First-principles data

Task: estimate the PBE result for ZrVSiGe (space group Pmm2) ((001) in-plane biaxial strain of -1.2%).
Answer: density of states within about 0.2 eV of the Fermi level 0.907 states/eV per atom, energy relative to the unstrained cell 3.558 meV/atom and mean in-plane stress, positive in tension -2.902 GPa

Task: estimate the PBE result for cubic cesium strontium bromide.
Answer: Poisson's ratio (Hill average) 0.292, longitudinal speed of sound in a polycrystal 2.811 km/s, transverse speed of sound in a polycrystal 1.524 km/s and elastic Debye temperature 143.6 K